Computed values

## manganese metal in R3̄m, rhombohedral
PET-OMAD-S (machine-learned potential) results
remark: without LO-TO splitting
highest optical phonon frequency at Γ: 298 cm-1

## PdIn in R-3m
PET-OMAD-S (machine-learned potential) results
speed of sound (longitudinal, polycrystalline): 4.029 km/s
aggregate shear-wave velocity VS: 1.825 km/s
ΘD (elastic): 237.6 K

## Cu2In3 in P-3m1
r2SCAN meta-GGA results
volume per atom: 19.2 Å³/atom

## zinc-blende cadmium telluride, uniaxially strained by +2% along [001]
DFT (PBEsol) results
calculated Eg: 0.60 eV
experimental value: unstrained CdTe (zincblende, F-43m): band gap 1.43 eV (298 K)

## CuPdIn in C2/m, monoclinic, at the lattice parameters of PtPdIn
DFT (PBEsol) results
electron-phonon coupling parameter: 0.462
electronic MFP λe (T = 300 K): 8.253 nm

## FrAu2CuS2 in C2/m
DFT (PBEsol) results
remark: without LO-TO splitting
highest optical phonon frequency at Γ: 397 cm-1

## KTlS₃ in Cmc2₁, orthorhombic
DFT-LDA results
volume per atom: 23.7 Å³/atom

## In₅Sn in C2, monoclinic
HSE06 hybrid DFT results
remark: doubtful: it includes the strain energy of another functional's geometry
ΔHf: 0.04 eV per atom

## caesium telluride in Fm3̄m, cubic
CAM-B3LYP results
calculated Eg: 4.94 eV
experimental value: Cs2Te (Pnma): band gap 3.3 eV

## In₃P₂Sb in Cm, monoclinic
PET-MAD-S 1.6+D3(BJ) (machine-learned potential) results
aggregate shear-wave velocity VS: 2.220 km/s
ΘD (elastic): 242.9 K

## NaInS in Cmcm, orthorhombic
r2SCAN meta-GGA results
softest optical mode frequency at q = 0 (negative if unstable): 52.15 cm-1

## ZrOSe in P4/nmm, tetragonal, at the lattice parameters of ZrOS
HISS+SOC results
calculated Eg: 1.11 eV

## Zn4Si in I4/m
DFT (PBEsol) results
DOS within ~0.2 eV of EF: 0.292 states/eV per atom
polarization-averaged intraband plasma energy: 10.13 eV
ħω_p,ab: 10.03 eV
intraband plasma energy for polarisation parallel to the c axis: 10.33 eV
product of resistivity and electron mean free path, averaged over directions: 6.944 10⁻¹⁶ Ω m²
ρλ perpendicular to the c-axis: 7.041 10⁻¹⁶ Ω m²

## Sc₂AuAl₃ in Pmm2, orthorhombic
optB88-vdW results
DOS within ~0.2 eV of EF: 0.586 states/eV per atom

## BaSr₃SbBr₅ in Imm2, orthorhombic, biaxial ε∥ = -0.8%, (010) plane
DFT (PBEsol) results
strain energy per atom: 0.767 meV/atom
average in-plane normal stress (+ tensile, − compressive): -0.429 GPa

## TeCl in C2/m, monoclinic
r²SCAN+D3(BJ) results
average distance from Te to the nearest atom: 2.621 Å